DFT results

## Cu4VO5 in P1
r2SCAN results
density ρ: 5.38 g/cm^3
signed distance to the hull of all other phases (positive above): 30 meV atom⁻¹
cohesive energy of the solid: 4.69 eV per atom
electronic density of states at the Fermi level N(EF): 0.29 per eV per atom

## Sc2Be4C5 in C2/m
r2SCAN results
bulk modulus B: 139 GPa

## Cs2CrH5 in P4/mmm
r2SCAN results
modulus of rigidity (G): 13 GPa
Young's modulus (Y): 31 GPa

## OsBe in P-6m2
r2SCAN results
magnetic moment per atom: 0.00 μB/atom

## BaCu2SnTe4 in Ama2, temperature: 300, bands: hse06, carriers: holes, doping: 19
phonons at Γ and the response to a field (r²SCAN+rVV10) results
AMSET input static dielectric constant ε0: 14.2
effective polar phonon energy: 16 meV

## Fe2SnS4 in P-42m, (201) surface
r2SCAN results
E_surf: 0.45 J/m²

## ScAl2MoO6 in R-3m
r²SCAN+U results
highest magnetic moment on any atom: 1.78 μB
saturation magnetisation μ_0M_s: 0.00 T
E(lowest non-FM order) − E(FM): -99 meV per magnetic atom

## CdAlAsSe in R3m
HSE06 results
magnetic moment per atom: 0.00 μB/atom

## Ba7O6 in I4/mmm
r2SCAN results
optical transmission window width above the lowest-energy plasmon: 0.02 eV
photon-energy span of the hyperbolic band: 0.00 eV
C*: 9
CIELAB L*: 36
redness (a*): 9
yellowness (b*): 0.0

## Sr2Bi2ZnTi3O12 in Cm, (110)-oriented surface
r2SCAN results
E_surf: 0.98 J/m²

## Tb4Ga2O9 in P2_1/c
r2SCAN results
modulus of rigidity (G): 64 GPa
Young's modulus (Y): 165 GPa

## Ag2CuTaS4 in Pmn2_1, (010)-oriented surface
r²SCAN+rVV10 results
E_surf: 0.32 J/m²